First-principles data

crystal & space group & case & method & remark & result & measured \\
\hline
Ag2TaNbO6 & R3 & - & SevenNet-0 (machine-learned potential) & - & minimum optical phonon frequency ω_min at the Γ point (imaginary modes negative) 49.14 cm^-1 & - \\
SnSi5Ge6 & #25 & - & PET-OMat-S (machine-learned potential) & - & minimum optical phonon frequency ω_min at the Γ point (imaginary modes negative) 53.19 cm^-1 & - \\
Sc2RuFeO6 (scandium ruthenium iron oxide) & #25 & - & PET-OMat-S (machine-learned potential) & doubtful: it relaxed to a cell whose proportions differ from the given one's by over 8% & minimum optical phonon frequency ω_min at the Γ point (imaginary modes negative) -188.8 cm^-1 & - \\
Ba3SnTi2O9 (barium tin titanium oxide) & #123 & - & MACE-MPA-0 (machine-learned potential) & - & minimum optical phonon frequency ω_min at the Γ point (imaginary modes negative) -259.5 cm^-1 & - \\
Y2GeSiO7 & Cm & - & DFT-r2SCAN & - & minimum optical phonon frequency ω_min at the Γ point (imaginary modes negative) 102.8 cm^-1 & - \\
PbWO5 (lead tungsten oxide) & #6 & - & PET-MAD-S 1.6 (machine-learned potential) & - & minimum optical phonon frequency ω_min at the Γ point (imaginary modes negative) -198.0 cm^-1 & - \\
AlI3 & - & sheet & DFT-PBEsol & - & minimum optical phonon frequency ω_min at the Γ point (imaginary modes negative) 50.29 cm^-1 & - \\
B2 CuPd & Pm-3m & +2% biaxial strain in the (001) plane & AM05 & - & minimum optical phonon frequency ω_min at the Γ point (imaginary modes negative) 210.4 cm^-1 & - \\
Ba4Zr3SnO12 (barium zirconium tin oxide) & #123 & biaxially strained by +2% in the (001) plane, cell otherwise fixed & DFT-PBEsol & - & minimum optical phonon frequency ω_min at the Γ point (imaginary modes negative) 50.19 cm^-1 & - \\
CsAsTe2 & #127 & - & PET-MAD-S 1.6 (machine-learned potential) & - & minimum optical phonon frequency ω_min at the Γ point (imaginary modes negative) -112.8 cm^-1 & - \\
ordered Ga0.5In0.5N & #160 & - & PET-OMat-S (machine-learned potential) & - & minimum optical phonon frequency ω_min at the Γ point (imaginary modes negative) 107.2 cm^-1 & - \\
LaYGa2O6 (lanthanum yttrium gallium oxide) & #225 & - & MACE-MPA-0 (machine-learned potential) & - & minimum optical phonon frequency ω_min at the Γ point (imaginary modes negative) -274.5 cm^-1 & - \\
CoVO4 (cobalt vanadium oxide) & #65 & - & MACE-MPA-0 (machine-learned potential) & - & minimum optical phonon frequency ω_min at the Γ point (imaginary modes negative) -203.3 cm^-1 & - \\
ordered Ta0.25Nb0.75Sb & #25 & - & PET-MAD-S 1.6 (machine-learned potential) & - & minimum optical phonon frequency ω_min at the Γ point (imaginary modes negative) 42.15 cm^-1 & - \\
Sr3HfTi2O9 & P-3m1 & - & MACE-MPA-0 (machine-learned potential) & - & minimum optical phonon frequency ω_min at the Γ point (imaginary modes negative) -45.71 cm^-1 & - \\
intermetallic Fe2CoNi & #123 & - & EAM (force field) & - & minimum optical phonon frequency ω_min at the Γ point (imaginary modes negative) 139.5 cm^-1 & - \\
Pb3HfTiO7 (lead hafnium titanium oxide) & #107 & - & MACE-MPA-0 (machine-learned potential) & - & minimum optical phonon frequency ω_min at the Γ point (imaginary modes negative) -163.5 cm^-1 & - \\
intermetallic Ca2PbSn5 & #47 & - & PET-MAD-S 1.6 (machine-learned potential) & - & minimum optical phonon frequency ω_min at the Γ point (imaginary modes negative) -28.67 cm^-1 & - \\
intermetallic LaSc & #123 & -1% biaxial strain parallel to (001) & optB88-vdW & - & minimum optical phonon frequency ω_min at the Γ point (imaginary modes negative) 145.6 cm^-1 & - \\
intermetallic TiNbAl4 & #22 & - & PET-OMat-S (machine-learned potential) & - & minimum optical phonon frequency ω_min at the Γ point (imaginary modes negative) -61.09 cm^-1 & - \\
A-type yttrium(III) oxide & - & - & DFT-PBEsol & - & minimum optical phonon frequency ω_min at the Γ point (imaginary modes negative) 140.1 cm^-1; relative permittivity εr (electronic contribution, averaged over directions) 4.503 & Y2O3 (Ia-3): electronic permittivity = 3.7 (from n squared) \\
TiO2 (titania) & #154 & biaxially strained by +1.6% in the (0001) plane, cell otherwise fixed & GFN1-xTB (tight binding) & - & minimum optical phonon frequency ω_min at the Γ point (imaginary modes negative) 70.17 cm^-1 & - \\
cubic perovskite cesium cadmium fluoride & #221 & - & DFT-PBEsol & - & minimum optical phonon frequency ω_min at the Γ point (imaginary modes negative) 77.32 cm^-1; relative permittivity εr (electronic contribution, averaged over directions) 2.713; zero-frequency electronic refractive index (directional average) 1.647; birefringence Δn (ne − no) 0.000 & - \\
La2PbZrO6 & R-3 & - & r²SCAN+rVV10 & - & minimum optical phonon frequency ω_min at the Γ point (imaginary modes negative) 70.66 cm^-1 & - \\
Hf4PtZn & C2/m & - & DFT-PBE & - & minimum optical phonon frequency ω_min at the Γ point (imaginary modes negative) 38.49 cm^-1 & - \\
ordered In0.5Ga0.5Se & #160 & uniaxial strain ε = +4.5% along [1-100] & r²SCAN+D3(BJ) & - & minimum optical phonon frequency ω_min at the Γ point (imaginary modes negative) 51.16 cm^-1 & - \\
ordered In0.8Al0.2Sb & #160 & - & PET-OMAD-S (machine-learned potential) & - & minimum optical phonon frequency ω_min at the Γ point (imaginary modes negative) 26.80 cm^-1 & - \\
InGaPAs & #156 & biaxially strained by -2.4% in the (0001) plane, cell otherwise fixed & MACE-MPA-0 (machine-learned potential) & - & minimum optical phonon frequency ω_min at the Γ point (imaginary modes negative) 57.28 cm^-1 & - \\
Ge5SSe4 & R-3m & - & PET-OMat-S (machine-learned potential) & - & minimum optical phonon frequency ω_min at the Γ point (imaginary modes negative) -112.0 cm^-1 & - \\
intermetallic TaIr & #123 & - & PET-OMat-S (machine-learned potential) & - & minimum optical phonon frequency ω_min at the Γ point (imaginary modes negative) 117.9 cm^-1 & - \\
SiGe & Ama2 & +1.6% uniaxial strain along [100], other dimensions held & DFT-PBEsol & - & minimum optical phonon frequency ω_min at the Γ point (imaginary modes negative) 66.59 cm^-1 & - \\
LaOBiS2 & #129 & - & vdW-DF-cx & - & minimum optical phonon frequency ω_min at the Γ point (imaginary modes negative) 28.83 cm^-1 & - \\